When Ti3B2Si in P63/mmc is calculated with GGA-PBE, the density of states within about 0.4 eV of the Fermi level is 0.583 states/eV per atom.
We ran GGA-PBEsol on HfZrTiN3 in P-3m1 (P-3m1 order with 33% unlike pairs) and found that its density of states within about 0.4 eV of the Fermi level is 0.335 states/eV per atom and its energy relative to the P3m1 order is 0.736 meV/atom.
We ran GGA-PBEsol on ScBP2 in Amm2 and found that its density of states within about 0.4 eV of the Fermi level is 0.221 states/eV per atom.
We ran SCAN on HfZrMo2O8 in #21 and found that its density of states within about 0.4 eV of the Fermi level is 0.235 states/eV per atom, its spin polarisation near the Fermi level is 93.84 % and its largest spin moment on one atom is 1.781 μB.
We ran LDA (VWN) on Hf2ZrNbO8 in #38 ([001]–[010] shear strain: +4.5%) (remark: doubtful) and found that its density of states within about 0.4 eV of the Fermi level is 0.299 states/eV per atom.
When V5B2Si in I4/mcm (-1% biaxial strain in the (001) plane) is calculated with r²SCAN, the density of states within about 0.4 eV of the Fermi level is 0.419 states/eV per atom, the energy relative to the unstrained cell is 3.908 meV/atom and the mean in-plane stress, positive in tension is -5.677 GPa.
We ran PBEsol+SOC on Rb4Au7Sn2 in R-3m (+2.25% biaxial strain in the (11-20) plane) and found that its density of states within about 0.4 eV of the Fermi level is 0.267 states/eV per atom.
We ran PBE+D3(BJ) on TaMo3S8 in #25 (-0.8% [001] uniaxial strain) and found that its density of states within about 0.4 eV of the Fermi level is 0.231 states/eV per atom, its energy relative to the unstrained cell is 0.835 meV/atom and its uniaxial stress, positive in tension is -1.744 GPa.
When La3Ir8Ag in R3m (-0.75% biaxial strain in the (0001) plane) is calculated with GGA-PBE, the density of states within about 0.4 eV of the Fermi level is 0.749 states/eV per atom.
We ran WC on ScTa3Fe8 in #156 (spin-unpolarized) and found that its density of states within about 0.4 eV of the Fermi level is 1.449 states/eV per atom.
We ran LDA on WMo2VS8 in #25 (under biaxial strain of +4.5% in the (001) plane) and found that its density of states within about 0.4 eV of the Fermi level is 0.251 states/eV per atom.
We ran GFN1-xTB (tight binding) on Nb2WMoSe8 in Imm2 (-4.5% biaxial strain in the (010) plane, other dimensions held) and found that its density of states within about 0.4 eV of the Fermi level is 0.621 states/eV per atom.